When amorphous ZTO (Sn:Zn = 59:41) is calculated with r2SCAN+rVV10 (remark: a learned potential made the glass; this method failed its lab check; its conductivities tend to be low), the Allen-Feldman thermal conductivity at 100 K is 0.450 W/(m K), the Allen-Feldman thermal conductivity at 150 K is 0.596 W/(m K), the Allen-Feldman thermal conductivity at 200 K is 0.698 W/(m K), the Allen-Feldman thermal conductivity at 250 K is 0.769 W/(m K), the Allen-Feldman thermal conductivity at 400 K is 0.879 W/(m K) and the Allen-Feldman thermal conductivity at 500 K is 0.912 W/(m K).
When amorphous silicon (ρ = 2.378 g/cm³) is calculated with r2SCAN+rVV10 (remark: a learned potential made the glass; this method failed its lab check; its conductivities tend to be low), the Allen-Feldman thermal conductivity at 100 K is 0.542 W/(m K), the Allen-Feldman thermal conductivity at 150 K is 0.724 W/(m K), the Allen-Feldman thermal conductivity at 200 K is 0.826 W/(m K), the Allen-Feldman thermal conductivity at 250 K is 0.887 W/(m K), the Allen-Feldman thermal conductivity at 400 K is 0.966 W/(m K) and the Allen-Feldman thermal conductivity at 500 K is 0.986 W/(m K).
We ran r2SCAN+rVV10 on amorphous Se-Ge-As (30 at.% Ge and 21 at.% As, balance Se) (remark: a learned potential made the glass; this method failed its lab check; its conductivities tend to be low) and found that its Allen-Feldman thermal conductivity at 600 K is 0.173 W/(m K).
We ran r2SCAN+rVV10 on amorphous Hf-Nb-O (cation ratio Hf:Nb = 56:44) (remark: a learned potential made the glass; this method failed its lab check; its conductivities tend to be low) and found that its Allen-Feldman thermal conductivity at 600 K is 0.906 W/(m K).